## low-density amorphous structure of InGaZnO4 at 5.53 grams per cubic centimetre, 13 non-hydroxyl O atoms (those within 4 Å of the defect) at interstitial H (charge +1; as a hydroxyl; nearest metals Zn at 2.3 Å, Zn at 2.4 Å, In at 2.5 Å, Ga at 2.7 Å and Ga at 3.4 Å)
DFT-r2SCAN results
remark: not checked against measurements; a learned potential made the glass; without the cell's charged background, about 0.2 eV higher per unit of positive charge
mean O 1s ΔBE (initial state, same atoms, defective minus defect-free): 0.14 eV